Ni₄YCa (space group F-43m, cubic); r2SCAN; magnetic moment 0.05 Bohr magnetons per atom
C₁₅H₁₀Br₂ClHgN₃O (space group P-1, triclinic); r²SCAN+rVV10; 2p-projected electron count per N site in the occupied bands 3.4; occupied N 2p band centre relative to the VBM -5.20 eV; 1s-projected electron count per H site in the occupied bands 0.7; occupied H 1s band centre relative to the VBM -6.34 eV; 4p-projected electron count per Br site in the occupied bands 5.5; occupied Br 4p band centre relative to the VBM -2.03 eV
CdCrPa2O8 (space group I-4); r2SCAN; 4d-projected electron count per Cd site in the occupied bands 9.9; occupied Cd 4d band centre relative to the VBM -7.40 eV; 3d-projected electron count per Cr site in the occupied bands 3.9; occupied Cr 3d band centre relative to the VBM -3.37 eV; 6d-projected electron count per Pa site in the occupied bands 1.5; occupied Pa 6d band centre relative to the VBM -4.55 eV
RhRuTa₂ (space group C2/m, monoclinic); r2SCAN; mean atoms-in-molecules (AIM) charge on Ta 1.11 e; mean atoms-in-molecules (AIM) charge on Ru -1.18 e; mean atoms-in-molecules (AIM) charge on Rh -1.04 e
SnInIr (space group F-43m, cubic); r2SCAN; DOS at the Fermi level (SOC included) 0.51 per eV per atom
Ga₂Zn₂Rh₂Mg (space group R-3m, rhombohedral); r2SCAN; mean atoms-in-molecules (AIM) charge on Mg 1.61 e; mean atoms-in-molecules (AIM) charge on Rh -1.20 e; mean atoms-in-molecules (AIM) charge on Zn 0.23 e; mean atoms-in-molecules (AIM) charge on Ga 0.17 e
Al₂PtRhCo₂Mn₂ (space group P-4m2, tetragonal); r2SCAN; L* (CIELAB colour) 75; CIELAB a* (+ red, − green) -4; CIELAB b* 0.00; chroma (C*ab) 4
Sr2Pd4AgSn3 (space group P-4m2); r2SCAN; real relative permittivity (n² − k²) at 633 nm -8.7; dielectric loss factor ε″ at 633 nm wavelength 8.3